DFT results

Calculations on an O vacancy with added SH near the interface of amorphous HfO₂ on amorphous In₂O₃ (within non-crystalline In₂O₃, 0.6 Å from interface no. 1) with r2SCAN (remark: one site in one model; shallow levels aren't counted; the passivant doesn't stay bonded at the defect; includes a wider rearrangement of the stack) yield a most stable defect charge state with the Fermi energy at the amorphous In₂O₃ valence-band edge of 3 e and a stable charge q with the Fermi energy at the amorphous In₂O₃ conduction-band edge of 1 e.